{"formula": "indium gallium zinc oxide", "sg": "#10", "case": "defect pair of a vacancy on the gallium sublattice and indium-site tungsten, Ga and Zn ordered in rows, charge -1, spin 1/2, on the In site with 6 O at a mean 2.19 Å, about C1 symmetry, nucleus: In with 6 O at 2.12 to 2.26 Å, 3.34 Å from the atom with the most spin", "xc": "r²SCAN on HSE06 geometries", "remark": "sensitive to the k-mesh", "CQ(¹¹⁵In) [MHz]": 205, "spin-up minus spin-down electron count in the atom's Voronoi cell [electrons]": 0.016}